Computed values

We ran r²SCAN on MoRh2Pd (Pmmn, No. 59) and found that its electric field gradient V_zz at Pd is 3.12 ×10²¹ V/m², its Pd quadrupolar asymmetry parameter η_Q is 0.65, its unsigned quadrupole coupling constant (QCC) of Pd is 49.8 MHz and its highest-frequency Pd NQR line is 13.9 MHz.
We ran r²SCAN on RbAgSO4 (P31c, No. 159) and found that its electric field gradient V_zz at S is -0.49 ×10²¹ V/m², its S quadrupolar asymmetry parameter η_Q is 0.00, its unsigned quadrupole coupling constant (QCC) of S is 0.825 MHz and its highest-frequency S NQR line is 0.412 MHz.